Rb$_{2}$TcF$_{6}$ (P-3m1), neutral F vacancy, 27-atom simulation cell; HSE12s (remark: doubtful: the average over energy may be far from the value at the Fermi level itself, and can even change the other way); electronic DOS in a window of about ±0.4 eV centered on the Fermi energy: 0.381 states/eV per atom
Sr$_{2}$Sb$_{2}$Te, film, in (101) orientation,, thickness: approx. 12 Å, indexing: ordered cell, substitution: As for outermost Sb; HSEsol+SOC (remark: doubtful: the gap is so narrow that the bands may be crossed or inverted); calculated min. direct gap: 0.019 eV
rock-salt BaO (Fm-3m), Ge substituting for O, 1 in 27; GGA-PBEsol; net spin magnetic moment per cell: 2 Bohr magnetons; max. atomic spin moment m$_{s}$: 0.941 Bohr magnetons
(11-20)-oriented Sc$_{2}$AuGa$_{3}$ surface (P3m1), slab thickness = 4.3 Å; HSE (remark: doubtful: it includes the strain energy of another functional's geometry); surface energy: 1.38 J m⁻²
Ca4BiTe2Br (I4/mmm); GGA-PBEsol (remark: without LO-TO splitting); top zone-centre optical mode: 183 cm^-1
Ca5Zn4Ga (P4/mmm), (101) surface, 10.6 Å film; LDA; workfunction: 3.05 eV
NaLi$_{5}$O$_{6}$ (R32); OFR2; formation energy from the elements: -1.34 eV atom⁻¹
Ti$_{4}$Co$_{7}$Ge$_{3}$Si$_{3}$ (R3m), Cu atom occupying a Co lattice site (12-fold site), sublattice concentration 1/14; BEEF-vdW (remark: doubtful: it includes the strain energy of another functional's geometry); substitution energy E$_{sub}$: 1.03 eV
(100)-oriented ordered Hf$_{0.5}$Ti$_{0.5}$Ni surface (P2$_{1}$/m), slab thickness = 14.2 Å; r²SCAN; workfunction: 4.02 eV
(010)-oriented In$_{3}$Ga$_{2}$P$_{2}$As$_{3}$ surface (Cm), slab thickness = 4.1 Å; LDA; electron affinity χ: 3.69 eV
(100)-oriented Sr$_{2}$SnSb$_{2}$ surface (P4/mbm), slab thickness = 12.3 Å; HSEsol+SOC (remark: doubtful: it includes the strain energy of another functional's geometry); surface energy: 0.40 J m⁻²
InGa$_{4}$P$_{3}$NSb (Cm); r²SCAN; formation energy from the elements: -0.28 eV atom⁻¹
Zr2GaN (R3m), neutral N vacancy, 28-atom cell, from the pure elements; HSE (remark: doubtful: it includes the strain energy of another functional's geometry); formation energy E$_{f}$: 4.61 eV
Ti4MnSe8 (R-3m), Sb substituting for Se (3-fold site), 1 in 16; v2-sregTM; electronic DOS in a window of about ±0.4 eV centered on the Fermi energy: 0.526 states/eV per atom; spin polarization around the Fermi energy: -4.21 %; net spin magnetic moment per cell: 8.654 Bohr magnetons; max. atomic spin moment m$_{s}$: 4.095 Bohr magnetons
TiTaMoRu (F-43m), Sc atom occupying a Ta lattice site, sublattice concentration 1/8; r2SCAN+D3(BJ)-ATM; electronic DOS in a window of about ±0.4 eV centered on the Fermi energy: 0.731 states/eV per atom
SrCaSn (F-43m), (110) surface, 13.6 Å film; HSEsol; calculated min. direct gap: 0.815 eV